We ran DFT-PBE on orthorhombic BaHfO6PbZr (Pmmm) (remark: doubtful: it includes the strain energy of another functional's geometry) and found that its energy of mixing from BaPbHf2O6 and BaPbZr2O6 in the P4/mmm structure is 0.279 meV/atom.